DFT results

r2SCAN+rVV10 shifted to the HSE06 gap gives Cs$_{2}$La$_{2}$HfS$_{6}$ (cesium lanthanum hafnium sulfide) (space group C2/m) an onset of direct absorption at 1 per μm of 3.52 eV, a computed onset above band gap of 0.31 eV, an onset of direct absorption at 10 per μm of 3.71 eV, a direct absorption at 589 nm of 0.00 per μm and an efficiency of an ideal solar cell 0.5 μm thick by direct absorption of 1.2 %.
r2SCAN+rVV10 shifted to the HSE06 gap predicts that C$_{4}$H$_{5}$N (space group Pnma) has an onset of direct absorption at 1 per μm of 5.45 eV, a computed onset above band gap of 0.26 eV, an onset of direct absorption at 10 per μm of 5.63 eV, a direct absorption at 589 nm of 0.00 per μm and an efficiency of an ideal solar cell 0.5 μm thick by direct absorption of 0.0 %.
r2SCAN shifted to the HSE06 gap predicts that LaNbO$_{4}$ (lanthanum niobium oxide) (space group P2/c) has an onset of direct absorption at 1 per μm of 5.35 eV, a computed onset above band gap of 0.40 eV, an onset of direct absorption at 10 per μm of 5.67 eV, a direct absorption at 589 nm of 0.00 per μm and an efficiency of an ideal solar cell 0.5 μm thick by direct absorption of 0.0 %.
r2SCAN+rVV10 shifted to the HSE06 gap gives ordered K$_{2}$Se$_{0.8}$S$_{0.2}$ (space group I4/m) an onset of direct absorption at 1 per μm of 3.27 eV, a computed onset above band gap of 0.16 eV, an onset of direct absorption at 10 per μm of 3.84 eV, a direct absorption at 589 nm of 0.00 per μm and an efficiency of an ideal solar cell 0.5 μm thick by direct absorption of 2.4 %.
r2SCAN shifted to the HSE06 gap gives KLi$_{2}$PbF$_{8}$ (potassium lithium lead fluoride) (space group P$\bar{1}$) an onset of direct absorption at 1 per μm of 4.35 eV, a computed onset above band gap of 0.10 eV, an onset of direct absorption at 10 per μm of 5.34 eV, a direct absorption at 589 nm of 0.00 per μm and an efficiency of an ideal solar cell 0.5 μm thick by direct absorption of 0.0 %.
r2SCAN+rVV10 shifted to the HSE06 gap predicts that C$_{14}$H$_{20}$N$_{2}$O$_{10}$ (space group P$\bar{1}$) has an onset of direct absorption at 1 per μm of 3.75 eV, a computed onset above band gap of 0.02 eV, an onset of direct absorption at 10 per μm of 3.84 eV, a direct absorption at 589 nm of 0.00 per μm and an efficiency of an ideal solar cell 0.5 μm thick by direct absorption of 0.4 %.
r2SCAN+rVV10 shifted to the HSE06 gap predicts that C$_{14}$H$_{11}$O$_{4}$Rb (space group C2/c) has an onset of direct absorption at 1 per μm of 4.70 eV, a computed onset above band gap of 0.24 eV, an onset of direct absorption at 10 per μm of 4.86 eV, a direct absorption at 589 nm of 0.00 per μm and an efficiency of an ideal solar cell 0.5 μm thick by direct absorption of 0.0 %.
r2SCAN shifted to the HSE06 gap gives Gd$_{4}$Ga$_{2}$O$_{9}$ (gadolinium gallium oxide) (space group P2$_{1}$/c) an onset of direct absorption at 1 per μm of 5.33 eV, a computed onset above band gap of 0.11 eV, an onset of direct absorption at 10 per μm of 6.11 eV, a direct absorption at 589 nm of 0.00 per μm and an efficiency of an ideal solar cell 0.5 μm thick by direct absorption of 0.0 %.
r2SCAN+rVV10 shifted to the HSE06 gap predicts that MgInF$_{3}$ (magnesium indium fluoride) (space group C2/m) has an onset of direct absorption at 1 per μm of 3.23 eV, a computed onset above band gap of 0.34 eV, an onset of direct absorption at 10 per μm of 3.25 eV, a direct absorption at 589 nm of 0.00 per μm and an efficiency of an ideal solar cell 0.5 μm thick by direct absorption of 2.3 %.
r2SCAN shifted to the HSE06 gap gives CaZrO$_{3}$ (calcium zirconium oxide) (space group Pbam) an onset of direct absorption at 1 per μm of 5.73 eV, a computed onset above band gap of 0.39 eV, an onset of direct absorption at 10 per μm of 6.02 eV, a direct absorption at 589 nm of 0.00 per μm and an efficiency of an ideal solar cell 0.5 μm thick by direct absorption of 0.0 %.
r2SCAN+rVV10 shifted to the HSE06 gap gives C$_{13}$H$_{13}$F$_{3}$O$_{3}$S (space group Cc) an onset of direct absorption at 1 per μm of 4.93 eV, a computed onset above band gap of 0.04 eV, an onset of direct absorption at 10 per μm of 4.93 eV, a direct absorption at 589 nm of 0.00 per μm and an efficiency of an ideal solar cell 0.5 μm thick by direct absorption of 0.0 %.
r2SCAN+rVV10 shifted to the HSE06 gap predicts that KBiCl$_{4}$ (potassium bismuth chloride) (space group C2/c) has an onset of direct absorption at 1 per μm of 4.88 eV, a computed onset above band gap of 0.04 eV, an onset of direct absorption at 10 per μm of 4.96 eV, a direct absorption at 589 nm of 0.00 per μm and an efficiency of an ideal solar cell 0.5 μm thick by direct absorption of 0.0 %.
r2SCAN+rVV10 shifted to the HSE06 gap predicts that Rb$_{3}$AgSe$_{2}$ (rubidium silver selenide) (space group R$\bar{3}$c) has an onset of direct absorption at 1 per μm of 3.40 eV, a computed onset above band gap of 0.54 eV, an onset of direct absorption at 10 per μm of 3.89 eV, a direct absorption at 589 nm of 0.00 per μm and an efficiency of an ideal solar cell 0.5 μm thick by direct absorption of 1.8 %.
r2SCAN shifted to the HSE06 gap gives SrPtV$_{2}$O$_{8}$ (strontium platinum vanadium oxide) (space group P$\bar{3}$m1) an onset of direct absorption at 1 per μm of 3.58 eV, a computed onset above band gap of 0.16 eV, an onset of direct absorption at 10 per μm of 3.58 eV, a direct absorption at 589 nm of 0.00 per μm and an efficiency of an ideal solar cell 0.5 μm thick by direct absorption of 0.9 %.
r2SCAN+rVV10 shifted to the HSE06 gap predicts that C$_{8}$H$_{6}$BrN$_{3}$O$_{2}$ (space group P$\bar{1}$) has an onset of direct absorption at 1 per μm of 3.98 eV, a computed onset above band gap of 0.22 eV, an onset of direct absorption at 10 per μm of 4.15 eV, a direct absorption at 589 nm of 0.00 per μm and an efficiency of an ideal solar cell 0.5 μm thick by direct absorption of 0.0 %.
r2SCAN+U+rVV10 shifted to the HSE06 gap predicts that PbVBr$_{4}$ (lead vanadium bromide) (space group C2/m) has an onset of direct absorption at 1 per μm of 3.36 eV, a computed onset above band gap of 0.38 eV, an onset of direct absorption at 10 per μm of 4.66 eV, a direct absorption at 589 nm of 0.00 per μm and an efficiency of an ideal solar cell 0.5 μm thick by direct absorption of 2.3 %.
r2SCAN shifted to the HSE06 gap + spin-orbit coupling gives RaPaO2N (space group P4/mmm) an onset of direct absorption at 1 per μm of 3.95 eV, a computed onset above band gap of 0.99 eV, an onset of direct absorption at 10 per μm of 4.36 eV, a direct absorption at 589 nm of 0.00 per μm and an efficiency of an ideal solar cell 0.5 μm thick by direct absorption of 0.6 %.
r2SCAN+rVV10 shifted to the HSE06 gap predicts that C12H11CuIN3O (space group P-1) has an onset of direct absorption at 1 per μm of 2.87 eV, a computed onset above band gap of 0.04 eV, an onset of direct absorption at 10 per μm of 3.34 eV, a direct absorption at 589 nm of 0.00 per μm and an efficiency of an ideal solar cell 0.5 μm thick by direct absorption of 6.1 %.
r2SCAN shifted to the HSE06 gap predicts that La$_{2}$Ti$_{4}$O$_{11}$ (lanthanum titanium oxide) (space group C2/c) has an onset of direct absorption at 1 per μm of 4.93 eV, a computed onset above band gap of 0.06 eV, an onset of direct absorption at 10 per μm of 5.10 eV, a direct absorption at 589 nm of 0.00 per μm and an efficiency of an ideal solar cell 0.5 μm thick by direct absorption of 0.0 %.
r2SCAN shifted to the HSE06 gap predicts that SnAcSbO$_{6}$ (space group P$\bar{3}$1c) has an onset of direct absorption at 1 per μm of 5.40 eV, a computed onset above band gap of 0.63 eV, an onset of direct absorption at 10 per μm of 5.82 eV, a direct absorption at 589 nm of 0.00 per μm and an efficiency of an ideal solar cell 0.5 μm thick by direct absorption of 0.0 %.
r2SCAN shifted to the HSE06 gap gives Li$_{6}$UO$_{6}$ (lithium uranium oxide) (space group R$\bar{3}$m) an onset of direct absorption at 1 per μm of 4.64 eV, a computed onset above band gap of 0.58 eV, an onset of direct absorption at 10 per μm of 5.36 eV, a direct absorption at 589 nm of 0.00 per μm and an efficiency of an ideal solar cell 0.5 μm thick by direct absorption of 0.0 %.
r2SCAN shifted to the HSE06 gap predicts that Cs$_{2}$RbF$_{3}$ (cesium rubidium fluoride) (space group I4/mmm) has an onset of direct absorption at 1 per μm of 7.61 eV, a computed onset above band gap of 0.40 eV, an onset of direct absorption at 10 per μm of 8.39 eV, a direct absorption at 589 nm of 0.00 per μm and an efficiency of an ideal solar cell 0.5 μm thick by direct absorption of 0.0 %.
r2SCAN+rVV10 shifted to the HSE06 gap predicts that CsSrScBr$_{6}$ (cesium strontium scandium bromide) (space group P$\bar{3}$1c) has an onset of direct absorption at 1 per μm of 4.97 eV, a computed onset above band gap of 0.00 eV, an onset of direct absorption at 10 per μm of 5.02 eV, a direct absorption at 589 nm of 0.00 per μm and an efficiency of an ideal solar cell 0.5 μm thick by direct absorption of 0.0 %.
r2SCAN shifted to the HSE06 gap gives Bi$_{2}$MgHfO$_{6}$ (bismuth magnesium hafnium oxide) (space group P2$_{1}$/c) an onset of direct absorption at 1 per μm of 4.16 eV, a computed onset above band gap of 0.07 eV, an onset of direct absorption at 10 per μm of 4.43 eV, a direct absorption at 589 nm of 0.00 per μm and an efficiency of an ideal solar cell 0.5 μm thick by direct absorption of 0.0 %.